Computed values

With r²SCAN, we obtain for tetragonal LaNiIrSnP in P4/nmm a real part of the dielectric function at 633 nm of 5.6 and an imaginary permittivity ε″ at 633 nm of 25.
With r2SCAN+rVV10 shifted to the HSE06 gap, we obtain for monoclinic YBi<sub>2</sub>S<sub>4</sub>Cl in C2/m a n<sub>∞</sub> of 2.85, a high-frequency relative permittivity of 8.10, a refractive index n (λ = 589 nm) of 3.10, a static electronic birefringence of 0.139, a Δn at 589 nm of 0.174 and an energy at which direct absorption first reaches 1 per micrometre of 2.94 eV.
With r²SCAN, we obtain for Pt2Ge in Pnma a Pt 5d orbital occupancy per atom of 9.0, an E<sub>F</sub>-referenced center of mass of the occupied Pt 5d partial DOS of -3.53 eV, a Ge 4s orbital occupancy per atom of 1.4, an E<sub>F</sub>-referenced center of mass of the occupied Ge 4s partial DOS of -9.94 eV, a Ge 4p orbital occupancy per atom of 2.8 and an E<sub>F</sub>-referenced center of mass of the occupied Ge 4p partial DOS of -5.01 eV.
With r²SCAN, we obtain for cubic TiIrAl<sub>3</sub> in Pm-3m a Ti-3d N(E<sub>F</sub>) per eV per Ti atom of 1.45, an Ir-5d N(E<sub>F</sub>) per eV per Ir atom of 0.34 and an Al-3p N(E<sub>F</sub>) per eV per Al atom of 0.18.
Calculations on orthorhombic Y<sub>4</sub>PdGe<sub>8</sub> in Pmm2 with r²SCAN yield an Y 4d orbital occupancy per atom of 2.1, an E<sub>F</sub>-referenced center of mass of the occupied Y 4d partial DOS of -2.46 eV, a Pd 4d orbital occupancy per atom of 9.2, an E<sub>F</sub>-referenced center of mass of the occupied Pd 4d partial DOS of -3.96 eV, a Ge 4s orbital occupancy per atom of 1.4 and an E<sub>F</sub>-referenced center of mass of the occupied Ge 4s partial DOS of -8.37 eV.
Calculations on triclinic C<sub>6</sub>H<sub>8</sub>N<sub>10</sub>S<sub>2</sub>Zn in P-1 with r2SCAN+rVV10 yield a stiffness coefficient c<sub>11</sub> of 18.3 GPa, a stiffness coefficient c<sub>12</sub> of 10.3 GPa, a stiffness coefficient c<sub>13</sub> of 12.7 GPa, a stiffness coefficient c<sub>22</sub> of 24.8 GPa, a stiffness coefficient c<sub>23</sub> of 10.0 GPa and a stiffness coefficient c<sub>33</sub> of 29.3 GPa.
Calculations on monoclinic La<sub>6</sub>SeS<sub>5</sub> in C2/m with r2SCAN+rVV10 yield a shear elastic modulus of 41.0 GPa, a Young's modulus of elasticity of 106 GPa, a Poisson ratio (ν) of 0.29, a theoretical density of 5.77 g/cm^3, a bulk modulus B of 85.1 GPa and a universal anisotropic index of 2.7.
With r²SCAN, we obtain for CaPbLa2O6 in R3 an energy above the hull (EAH) of 41 meV atom⁻¹, a cohesive energy of 5.79 eV atom⁻¹, a theoretical density of 6.65 g/cm^3 and a formation energy with SOC of -2.784 eV atom⁻¹.
Calculations on cubic YMgAgAu in F-43m with r²SCAN (remark: metallic, and in good metals electrons carry most of the heat) yield a B/G of 4.02, a longitudinal wave speed c<sub>L</sub> of 3.62 km/s, a shear wave velocity of 1.56 km/s, a Debye sound velocity v<sub>D</sub> of 1.77 km/s, a Debye characteristic temperature of 192 K and a minimum phonon thermal conductivity of 0.50 W/(m·K).
Calculations on tetragonal Sr<sub>2</sub>ScPt<sub>3</sub>As<sub>4</sub> in P-4m2 with r²SCAN yield an electronic density of states N(E<sub>F</sub>) with SO coupling of 0.27 per eV per atom.
With r²SCAN, we obtain for triclinic ordered Ga<sub>0.5</sub>Al<sub>1.5</sub>O<sub>3</sub> in P-1 an average Bader charge of Ga of 1.95 e, an average Bader charge of Al of 2.58 e and an average Bader charge of O of -1.62 e.
Calculations on trigonal ZnGeTeO<sub>6</sub> in P312 with r2SCAN shifted to the HSE06 gap yield a n<sub>∞</sub> of 1.92, a high-frequency relative permittivity of 3.70, a refractive index n (λ = 589 nm) of 1.96, a static electronic birefringence of 0.073, a Δn at 589 nm of 0.073 and an Abbe number V<sub>d</sub> of 41.
With r²SCAN, we obtain for hexagonal Dy<sub>3</sub>FeGaS<sub>7</sub> in P6<sub>3</sub> a B/G of 1.94, a longitudinal wave speed c<sub>L</sub> of 4.48 km/s, a shear wave velocity of 2.48 km/s, a Debye sound velocity v<sub>D</sub> of 2.76 km/s, a Debye characteristic temperature of 300 K and a minimum phonon thermal conductivity of 0.70 W/(m·K).
Calculations on tetragonal Ra<sub>2</sub>ScO<sub>3</sub>Cl in P4/nmm with r²SCAN yield a shortest Sc–O bond length of 1.96 angstrom, a shortest Ra–O bond length of 2.79 angstrom and a shortest Ra–Cl bond length of 3.22 angstrom.
Calculations on Mg2CrTaO6 in P21/m with HSE yield a calculated band gap of 3.94 eV.
With r²SCAN, we obtain for tetragonal Zr<sub>2</sub>Ni<sub>9</sub>Ge in P4/mmm a worst-axis ρ<sub>0λ</sub> of 83.2 ×10⁻¹⁶ Ω m².
Calculations on monoclinic Ca<sub>2</sub>CuAuN in P2<sub>1</sub>/m with r²SCAN yield an enthalpy of formation of -0.65 eV atom⁻¹.
With r²SCAN, we obtain for orthorhombic CsPu<sub>2</sub>F<sub>7</sub> in Cmmm an energy above the hull (EAH) of 50 meV atom⁻¹, a cohesive energy of 5.22 eV atom⁻¹, a theoretical density of 6.14 g/cm^3 and a formation energy with SOC of -3.866 eV atom⁻¹.
Calculations on triclinic CsSbH<sub>2</sub>Cl<sub>8</sub> in P-1 with r2SCAN+rVV10 yield an average Bader charge of Cs of 0.89 e, an average Bader charge of Sb of 2.36 e, an average Bader charge of H of 0.36 e and an average Bader charge of Cl of -0.50 e.
Calculations on triclinic C<sub>26</sub>H<sub>26</sub>F<sub>6</sub>N<sub>8</sub>O<sub>6</sub>Si in P-1 with r2SCAN+rVV10 yield an EFG V<sub>zz</sub> (Si) of -1.09 ×10²¹ V/m² and a (V<sub>xx</sub> − V<sub>yy</sub>)/V<sub>zz</sub> at the Si site of 0.58.
Calculations on Li8PdO6 in R-3 with r²SCAN yield an average Bader charge of Li of 0.88 e, an average Bader charge of Pd of 1.38 e and an average Bader charge of O of -1.40 e.
Calculations on hexagonal Y<sub>6</sub>FeSe<sub>2</sub> in P-62m with r²SCAN yield a volume of 25.1 Å3/atom.
Calculations on triclinic C<sub>15</sub>H<sub>9</sub>I<sub>2</sub>N in P-1 with r2SCAN+rVV10 yield a shortest C–H bond length of 1.08 angstrom, a shortest C–N bond length of 1.30 angstrom, a C–C nearest-neighbor distance of 1.37 angstrom and a shortest C–I bond length of 2.11 angstrom.
Calculations on monoclinic Ag<sub>3</sub>Au<sub>2</sub>Zn<sub>4</sub> in C2/m with r²SCAN yield an enthalpy of formation of -0.13 eV atom⁻¹.